First-principles data

At the r²SCAN level, B1 Ca3 N3 (P4/mmm, no. 123) (remark: without LO-TO splitting) shows an ω_max(Γ) of 1724 cm⁻¹.
According to r²SCAN, calcium sulfide (CaS3) (Aea2, no. 41) (biaxial ε∥ = -0.75%, (001) plane) (remark: without LO-TO splitting) has an ω_max(Γ) of 494 cm⁻¹.
At the PET-OMat-S (machine-learned potential) level, NbRu2RhAl2 intermetallic (P4mm, no. 99) (remark: without LO-TO splitting) shows an ω_max(Γ) of 375 cm⁻¹.
At the GGA-PBEsol level, copper nickel gold nitride (CuNi2AuN) (P4/mmm, no. 123) (remark: without LO-TO splitting) shows an ω_max(Γ) of 576 cm⁻¹.
At the GGA-PBEsol level, Fe3Ir intermetallic (Pm-3n, no. 223) (remark: without LO-TO splitting) shows an ω_max(Γ) of 302 cm⁻¹.
At the r²SCAN level, Cd2ZrN2 (P-3m1) (remark: without LO-TO splitting) shows an ω_max(Γ) of 584 cm⁻¹.
According to vdW-DF3-opt1, MgHf3As4 (Pm-3m) (remark: without LO-TO splitting) has an ω_max(Γ) of 257 cm⁻¹.
At the PET-OMAD-S (machine-learned potential) level, ordered In0.25Al0.75Sb (Cm, no. 8) (remark: without LO-TO splitting) shows an ω_max(Γ) of 316 cm⁻¹.
At the r2SCAN+rVV10 level, Bi2 Pb2 S1 Te4 (R3m, no. 160) (remark: without LO-TO splitting) shows an ω_max(Γ) of 199 cm⁻¹.
According to PET-OMat-S (machine-learned potential), Mo2GaC MAX phase (P63/mmc, no. 194) (+2% axial strain along [1-100] at fixed cross-section) (remark: without LO-TO splitting) has an ω_max(Γ) of 575 cm⁻¹.
According to r²SCAN, As3 Be2 P1 Sn2 (C2, no. 5) (biaxial ε∥ = -1.5%, (001) plane) (remark: without LO-TO splitting) has an ω_max(Γ) of 570 cm⁻¹.
At the GGA-PBEsol level, tantalum oxide (Ta2O5) (Pmmn, no. 59) (P = 5 GPa) (remark: without LO-TO splitting) shows an ω_max(Γ) of 1033 cm⁻¹.